Sc3InN4 in Cmmm, No. 65
functional: PBE0
computed smallest direct gap: 2.530 eV

CdZn2Se3 in P3m1, +1% uniaxial strain along [11-20]
functional: r2SCAN
computed smallest direct gap: 1.305 eV

2H-WSe2 in P63/mmc, +1.5% biaxial strain in the (0001) plane
functional: PBE0
computed smallest direct gap: 2.648 eV
observed: unstrained WSe2 (2H, P63/mmc): smallest direct gap 1.78 eV (single crystal, 117 K, A exciton series limit, n = 2 to 5, thickness above 200 nm, exciton absorption series)

LaYSe3 in P3m1, No. 156
functional: LDA
computed smallest direct gap: 1.535 eV

galena (PbS)
functional: PBE
computed smallest direct gap: 0.493 eV
observed: smallest direct gap 0.41 eV (rocksalt, 300 K)

SnSi3 in P-4m2, +2% biaxial strain in the (110) plane, other dimensions held
functional: GW (G0W0 from PBE)
computed smallest direct gap: 0.801 eV

Al3P2As in P3m1
functional: PBE0
computed smallest direct gap: 3.988 eV

wurtzite AlAs in P63mc, No. 186
functional: PBE
computed smallest direct gap: 1.784 eV
observed: AlAs (F-43m): smallest direct gap 3.01 eV (300 K)